DFT results

Q: What does DFT (r2SCAN) give for Ti2NiGa [#123]?
A: The real part of the dielectric constant at a wavelength of 633 nm is 5.9 and the imaginary part of the relative permittivity at 633 nm is 20.

Task: estimate the DFT (r2SCAN) result for Sc5IrAl4 [#123].
Answer: real part of the dielectric constant at a wavelength of 633 nm 0.08 and imaginary part of the relative permittivity at 633 nm 31

Task: estimate the DFT (r2SCAN) result for Y6Ge3SeS2 [C2/m].
Answer: real part of the dielectric constant at a wavelength of 633 nm 4.6 and imaginary part of the relative permittivity at 633 nm 9.9

Task: estimate the DFT (r2SCAN) result for ordered Y3CTe1.5Se0.5 [#12].
Answer: real part of the dielectric constant at a wavelength of 633 nm 9.8 and imaginary part of the relative permittivity at 633 nm 7.2

Q: What does DFT (r2SCAN) give for La2IrSi3 [#69]?
A: The real part of the dielectric constant at a wavelength of 633 nm is 8.5 and the imaginary part of the relative permittivity at 633 nm is 18.

Q: What does r²SCAN+rVV10 give for Hg2SnI2 [#65]?
A: The real part of the dielectric constant at a wavelength of 633 nm is 6.6 and the imaginary part of the relative permittivity at 633 nm is 3.4.

Q: What does DFT (r2SCAN) give for Y2PtAu [Fm-3m]?
A: The real part of the dielectric constant at a wavelength of 633 nm is -3.3 and the imaginary part of the relative permittivity at 633 nm is 4.9.

Task: estimate the DFT (r2SCAN) result for Zr5CuAl2 [#55].
Answer: real part of the dielectric constant at a wavelength of 633 nm -1.6 and imaginary part of the relative permittivity at 633 nm 22

Task: estimate the DFT (r2SCAN) result for VGe2 [#140].
Answer: real part of the dielectric constant at a wavelength of 633 nm 7.9 and imaginary part of the relative permittivity at 633 nm 29

Task: estimate the r²SCAN+U result for SrCu3Pd4O12 [#204].
Answer: real part of the dielectric constant at a wavelength of 633 nm 10 and imaginary part of the relative permittivity at 633 nm 11

Q: What does DFT (r2SCAN) give for BaIn2Sn9 [#166]?
A: The real part of the dielectric constant at a wavelength of 633 nm is -18 and the imaginary part of the relative permittivity at 633 nm is 26.

Q: What does DFT (r2SCAN) give for Ba2RhAu [#11]?
A: The real part of the dielectric constant at a wavelength of 633 nm is 2.9 and the imaginary part of the relative permittivity at 633 nm is 17.

Task: estimate the DFT (r2SCAN) result for VFe4Ni3 [Immm].
Answer: real part of the dielectric constant at a wavelength of 633 nm -4.9 and imaginary part of the relative permittivity at 633 nm 41

Task: estimate the DFT (r2SCAN) result for HfZrSb [#139].
Answer: real part of the dielectric constant at a wavelength of 633 nm -3.6 and imaginary part of the relative permittivity at 633 nm 18

Q: What does DFT (r2SCAN) give for Y6As5P [C2/m]?
A: The real part of the dielectric constant at a wavelength of 633 nm is 8.3 and the imaginary part of the relative permittivity at 633 nm is 10.

Q: What does DFT (r2SCAN) give for Ba2PdSn3 [#69]?
A: The real part of the dielectric constant at a wavelength of 633 nm is 3.5 and the imaginary part of the relative permittivity at 633 nm is 11.